Computed values

compound, symmetry, functional, effective mass of electrons [m_0]
Sr3TeO6 (strontium orthotellurate), R-3, DFT-r2SCAN, 0.53
NaRu(CO3)2, R-3, DFT-r2SCAN, 9.10
ZrVO2Cl2, Pmm2, r2SCAN+U+rVV10, 5.40
RbYbI3, Pnma, r2SCAN+rVV10, 0.59
Ac2SiCl2, P-3m1, r2SCAN+rVV10, 0.39
C6H6N4, P21/c, r2SCAN+rVV10, 2.60
Cs2HgH2Br6, C2/m, r2SCAN+rVV10, 0.50
VSb3(PO4)6, P1, r2SCAN+U, 0.77
KFe4(PO4)3, P21/c, r2SCAN+U, 21.00
ordered Ta0.5Nb0.5S2, Pm, r2SCAN+rVV10, 2.10
CeCoO3, Cmcm, r2SCAN+U, 32.00
NaPbVO5, C2/c, DFT-r2SCAN, 0.94
Cs5AsP4Se12, P42/m, r2SCAN+rVV10, 2.70
KBaNbS4, Pnma, r2SCAN+rVV10, 2.00
Nb3SeBr6Cl, P3m1, r2SCAN+rVV10, 3.00
K3TmSi2O7, P63/mcm, DFT-r2SCAN, 0.57
KPuSn2F8, P-1, DFT-r2SCAN, 29.00
Mn15CrO32, C2/m, r2SCAN+U, 19.00
KSc5Se8, C2/m, r2SCAN+rVV10, 1.10
RbKCaCl4, I4mm, r2SCAN+rVV10, 0.47
AuP, Imma, DFT-r2SCAN, 0.23
SrAg2SiSe3S, P1, r2SCAN+rVV10, 0.24
Ca2B5O9Cl·H2O, Cc, DFT-r2SCAN, 0.57
Ba2PmMoO6, C2/m, r2SCAN+U, 1.00
Ce2SeS2, Immm, r2SCAN+rVV10, 1.30
C8H32N4O16P4, P-1, r2SCAN+rVV10, 0.81
Ag2Zn(SCN)4, C2/c, DFT-r2SCAN, 1.40
RbNaSeO4, P63, DFT-r2SCAN, 0.56
Li2PbMoCl8, P-1, r2SCAN+U+rVV10, 5.70
Sr2LuBiO6, P21/c, DFT-r2SCAN, 0.55
Cs6Po2Se, Immm, r2SCAN+rVV10, 0.32
orthorhombic indium molybdate, -, DFT-r2SCAN, 8.50